Calculated properties

A (11-20) slab of ScAgS₂ [R3m] (7.4 Å thick film) was studied in PBE, where its computed lowest direct bandgap equals 1.665 eV. Within HSEsol, a thin (001)-oriented layer of InI (approximately 12 Å thick, with Tl on the outermost In sites) is found to have a computed lowest direct bandgap of 2.104 eV. A (010) slab of ordered Ga₁.₅Al₀.₅NP [Cm] (7.0 Å thick film) was studied in HSE06@PBE, where its computed lowest direct bandgap equals 2.628 eV. Within HSE06@PBE, a (100) slab of ordered GaP₀.₈As₀.₂ [Imm2] (5.9 Å thick film) is found to have a computed lowest direct bandgap of 1.318 eV. Measurements on GaP0.8As0.2 (alloy, F-43m) find a smallest direct gap of 2.44 eV (polycrystal, 1e+17 carriers per cm³, 300 K, electroreflectance). Within r²SCAN, GeSb₂Te₄ [R3m] is found to have a computed lowest direct bandgap of 0.181 eV. Within PBE, ordered Mg₀.₂₅Zn₀.₇₅S₀.₅Te₀.₅ [P3m1] is found to have a computed lowest direct bandgap of 0.497 eV. A (11-20) slab of InAl₂As₃ [P3m1] (4.2 Å thick film) was studied in HSE06@PBE, where its computed lowest direct bandgap equals 2.583 eV. A 2D form of Bi₄AsTe₄Cl [C2/m] (2 ML) was studied in RPBE+D3 (remark: doubtful: the gap is so narrow that the bands may be crossed or inverted), where its computed lowest direct bandgap equals 0.195 eV.